Calculated properties

SrPb₂O₂Cl₂ (C2/m, monoclinic)
functional: HISS
computed band gap: 3.8 eV